Computed values

- amorphous InGaZnO4 of low density (4.75 g/cm³), O atom (of a hydroxyl; neighbours Ga at 1.83 Å (which has 4 O), Zn at 2.01 Å (4 O); H at 0.975 Å; 0.97 Å from the defect) at interstitial H (charge -1; as a hydroxyl; nearest metals Ga at 2.3 Å, Zn at 2.4 Å, In at 2.6 Å, Zn at 2.9 Å and In at 3.0 Å): HSE06 on r²SCAN geometries (remark: such values missed their lab check; a learned potential made the glass; metals trap two of the electrons, and in HSE06 such forms are almost never as stable as charge +1; the sign means little, as η is near 1) ¹⁷O QCC (C_Q) 5.30 MHz, asymmetry η_Q of the quadrupole coupling tensor 0.97